Simulation summary

DFT-PBEsol run on GaZr4N3 (#194), neutral Ga monovacancy, relative to the pure elements, supercell of 48 atoms finished: formation energy E_f = 3.12 eV